Calculated properties

Crystal	Symmetry	System	Method	Remark	Result
Ga1 Th2	No. 140	-	r2SCAN meta-GGA	-	mean density of states in a window of roughly ±0.2 eV centred on E_F 0.888 states/eV per atom
C3 Ge1 Si3 Sn1	No. 156	uniaxially strained by -1% along [1-100]	revPBE+D3(BJ)	-	mean density of states in a window of roughly ±0.2 eV centred on E_F 0.175 states/eV per atom
C2 Sc1 Tl1 Zn1	No. 115	in the unit cell of ScZnInC2	DFT (PBE)	doubtful	mean density of states in a window of roughly ±0.2 eV centred on E_F 0.104 states/eV per atom
Cu1 Ni1 Y1	No. 74	-	DFT-LDA	-	mean density of states in a window of roughly ±0.2 eV centred on E_F 0.708 states/eV per atom
Co1 Ge2 Ni3 Si2	No. 6	+0.8% equibiaxial strain in (010)	DFT (PBE)	-	mean density of states in a window of roughly ±0.2 eV centred on E_F 0.306 states/eV per atom; strain energy 0.399 meV/atom; mean biaxial stress (tension positive) 0.802 GPa
Co1 Fe1 Ni1	No. 156	uniaxially strained by +1% along [0001]	DFT-LDA	-	mean density of states in a window of roughly ±0.2 eV centred on E_F 1.452 states/eV per atom; average electron speed at the Fermi level 2.330 10⁵ m/s; spin polarisation of the electronic states near the Fermi level -35.21 %; largest single-site spin moment (m_max) 2.047 Bohr magnetons
Co1 Ge2 Pt1	No. 4	-	DFT (PBEsol)	-	mean density of states in a window of roughly ±0.2 eV centred on E_F 0.479 states/eV per atom
As1 Na2 P1 Re2	No. 99	-1.5% equibiaxial strain in (001)	DFT (PBE)	-	mean density of states in a window of roughly ±0.2 eV centred on E_F 0.486 states/eV per atom; strain energy 6.141 meV/atom; mean biaxial stress (tension positive) -3.557 GPa
3R-TaS2	No. 160	-	DFT-LDA	-	mean density of states in a window of roughly ±0.2 eV centred on E_F 0.729 states/eV per atom; average electron speed at the Fermi level 2.871 10⁵ m/s
Co1 Hf1 Ni1 Si2	No. 119	+2.4% shear, axes [001] and [110]	DFT (PBEsol)	-	mean density of states in a window of roughly ±0.2 eV centred on E_F 0.696 states/eV per atom; spin polarisation of the electronic states near the Fermi level 5.02 %; largest single-site spin moment (m_max) 0.274 Bohr magnetons; strain energy 2.562 meV/atom; shear stress 2.607 GPa
Bi1 F1 Sn1	No. 187	in the unit cell of SnSbF	rVV10	-	mean density of states in a window of roughly ±0.2 eV centred on E_F 0.455 states/eV per atom; average electron speed at the Fermi level 7.465 10⁵ m/s
Ge9 Sn1	No. 44	-3% (100) biaxial strain, out-of-plane dimension fixed	GFN1-xTB (tight binding)	-	mean density of states in a window of roughly ±0.2 eV centred on E_F 0.053 states/eV per atom